We ran TASK on Zn substituting for Si in Ir2Si (space group Pnma) (1 in 8) and found that its DOS within ~0.4 eV of EF is 0.418 states/eV per atom.

When a Pb_Sn center in Ni3Sn (space group I4/mmm) (sublattice concentration 1/8) is calculated with HSE06 hybrid DFT, the DOS within ~0.4 eV of EF is 0.420 states/eV per atom.

We ran DFT (PBEsol) on a neutral Ga vacancy in Hf5Ga2C3 (space group C2/m) (30-atom cell) and found that its DOS within ~0.4 eV of EF is 0.349 states/eV per atom.

We ran vdW-DF3-opt2 on Hf substituting for Zr (7-fold site) in Zr5Ge4 (space group P63/mcm) (1 in 20) and found that its DOS within ~0.4 eV of EF is 0.533 states/eV per atom.

When a W_Pt center in orthorhombic platinum silicide (space group Pnma) (sublattice concentration 1/16) is calculated with DFT (PBEsol), the DOS within ~0.4 eV of EF is 0.250 states/eV per atom.

When PdCrO4 (space group I4_1md) is calculated with DFT-LDA, the DOS within ~0.4 eV of EF is 0.484 states/eV per atom, the spin polarization ratio near the Fermi energy is 32.44 % and the max. atomic spin moment ms is 1.688 Bohr magnetons.

When Ta3V3RhNi (space group R3) is calculated with DFT (PBEsol), the DOS within ~0.4 eV of EF is 1.002 states/eV per atom, the Voigt–Reuss–Hill shear modulus is 102.0 GPa, the E_Hill is 265.8 GPa, the largest normal-mode wavenumber at the simulation cell's Brillouin-zone center is 343.3 cm⁻¹, the V6RhNi–Ta6RhNi mixing energy (Pm-3 endmembers as reference) is 20.55 meV/atom and the VRH Poisson's ratio is 0.303.

When an Al_Si center (next to 3 C and 1 Ge) in SnSi3C2Ge2 (space group P3m1) (sublattice concentration 1/12) is calculated with DFT (PBEsol), the DOS within ~0.4 eV of EF is 0.089 states/eV per atom.

We ran HSE06 hybrid DFT on Ca substituting for Ba in BaCoSi2 (space group Pmmn) (1 in 8) and found that its DOS within ~0.4 eV of EF is 0.414 states/eV per atom.

When a Cu_Pd center (12-fold site) in YPd5Si (space group P4/mmm) (sublattice concentration 1/20) is calculated with HISS, the DOS within ~0.4 eV of EF is 0.145 states/eV per atom.

When a neutral N interstitial in IrAlO4 (space group I41md) (48-atom cell) is calculated with r2SCAN meta-GGA, the DOS within ~0.4 eV of EF is 0.319 states/eV per atom.

We ran r2SCAN meta-GGA on Pt substituting for Si (site 3 of 3) in Mg9Si5 (space group P63/m) (1 in 10) and found that its DOS within ~0.4 eV of EF is 0.228 states/eV per atom.

We ran optB88-vdW on a Cd_Au center (next to 7 Al) in CoAu3Al6 (space group P3m1) (sublattice concentration 1/12) and found that its DOS within ~0.4 eV of EF is 0.263 states/eV per atom.

When a Zr_Ti center (site 1 of 2) in Ti4MoC5 (space group R-3m) (25% Zr doping) is calculated with r2SCAN meta-GGA, the DOS within ~0.4 eV of EF is 0.254 states/eV per atom.

When a neutral V_Zn center in YPdZnGe2 (space group I-4m2) (calculated in a cell of 25 atoms) is calculated with HSEsol, the DOS within ~0.4 eV of EF is 0.223 states/eV per atom.

We ran HSE06 hybrid DFT on a neutral V_Zr center in LaZr2Ir2 (space group I4/mmm) (calculated in a cell of 25 atoms) and found that its DOS within ~0.4 eV of EF is 0.698 states/eV per atom.